Calculated properties

compound; system; theory; shortest bond from adsorbate Rh to surface Rh [Å]; shortest bond from adsorbate C to surface Rh [Å]; shortest bond from adsorbate O to surface Rh [Å]; longest C-C bond length within the adsorbate [Å]; longest Rh-O bond length within the adsorbate [Å]; longest C-O bond length within the adsorbate [Å]
Rh(acac)(cod) adsorbed on Rh(111) precovered with 5.1 H per nm²; 1.57 nm² cell, acac: acetylacetonate, cod: 1,5-cyclooctadiene; rev-vdW-DF2; 3.03; 2.16; 2.09; 1.54; 2.13; 1.39